{"compound": "adsorbed IrO(acac) on the iridium (211) surface", "system": "acac: acetylacetonate", "method": "rev-vdW-DF2", "shortest Ir_ads–Ir_surf distance [Å]": 2.57, "minimum bond length from adsorbed-species carbon to surface iridium [Å]": 2.17, "minimum bond length from adsorbed-species oxygen to surface iridium [Å]": 2.00, "longest C-C bond length in the adsorbate [Å]": 1.51, "adsorbate Ir–O bond length [Å]": 2.11, "longest C-O bond length in the adsorbate [Å]": 1.36}